Calculated properties

a shorted capacitor of polar (Pca21) Hf0.5Zr0.5O2 (001) between Hf(0001) electrodes, 8 cation planes thick, ordered alloy, hcp Hf strained to fit the film, abrupt single-domain model, polarization counted from cubic fluorite, polarized from bottom to top, with one O moved from the film's outermost layer into the electrode at the top interface, one per 79 Å², neutral cell, planes counted from the interface that the polarization points away from by r²SCAN+rVV10 (remark: not checked against measurements; the electrode is strained by up to 5.1%) → mean cation Bader charge q_Bader in cation plane 7 2.66 e, mean cation Bader charge q_Bader in cation plane 8 1.94 e
ferroelectric o-phase (Pca21) Hf₀.₅Zr₀.₅O₂ (001) layer between two grounded Mo (110) contacts, 8 cation planes thick, ordered alloy, bcc Mo strained to fit the film, abrupt single-domain model, polarization counted from cubic fluorite, with Ta in place of the metal of the electrode's first plane at its top interface, polarized toward the top interface, planes counted from the interface that the polarization points away from by r²SCAN+rVV10 (remark: not checked against measurements) → mean cation Bader charge q_Bader in cation plane 7 2.66 e, mean cation Bader charge q_Bader in cation plane 8 2.17 e